Simulation summary

| compound | symmetry | case | method | density of states within about 0.4 eV of the Fermi level [states/eV per atom] |
|---|---|---|---|---|
| VNi7 | P-6m2 | - | PBEsol+SOC | 1.600 |
| TiIrGe | P-6m2 | antimony dopant on a germanium site, 1 in 12 | HSE06 | 0.466 |